DFT results

## Pm-3m NbRh3(100) on I4/mmm Ba2ZrO4(001)
r2SCAN+rVV10 with HSE06 band edges results
remark: this method failed a lab check: a barrier's change between two metals on one substrate
electron barrier: 0.165 eV
hole barrier: 4.44 eV

## scandium diboride (10-11) contact on AlInP2(100) [zincblende (110)], lattice match 2
r2SCAN+rVV10 with HSE06 band edges results
remark: this method failed a lab check: a barrier's change between two metals on one substrate
electron barrier: 0.829 eV
hole barrier: 1.36 eV

## scandium monosilicide (111) contact on tin diselenide (0001)
r2SCAN+rVV10 with HSE06 band edges results
remark: this method failed a lab check: a barrier's change between two metals on one substrate
electron barrier: 0.404 eV
hole barrier: 0.865 eV

## silicon ditelluride (0001) contact on silver aluminate (11-20)
r2SCAN+rVV10 with HSE06 band edges results
remark: this method failed a lab check: a barrier's change between two metals on one substrate
electron barrier: 1.90 eV
hole barrier: 0.972 eV

## indium(110) contact on Si2CN4(100)
r2SCAN+rVV10 with HSE06 band edges results
remark: this method failed a lab check: a barrier's change between two metals on one substrate
electron barrier: 3.17 eV
hole barrier: 2.60 eV

## platinum silicide (101) contact on cubic lanthanum aluminate (110)
r2SCAN+rVV10 with HSE06 band edges results
remark: this method failed a lab check: a barrier's change between two metals on one substrate
electron barrier: 1.20 eV
hole barrier: 3.67 eV

## titanium aluminide (110) contact on gallium arsenide (100)
r2SCAN+rVV10 with HSE06 band edges results
remark: this method failed a lab check: a barrier's change between two metals on one substrate
electron barrier: 1.15 eV
hole barrier: 0.156 eV

## trichromium silicide deposited on Ga2AsP(110)
r2SCAN with HSE06 band edges results
remark: this method failed a lab check: a barrier's change between two contacts on one III–V crystal; this method failed a lab check: a barrier's change between two nitrides or other such compounds on Si or Ge
electron barrier: 0.976 eV
hole barrier: 0.832 eV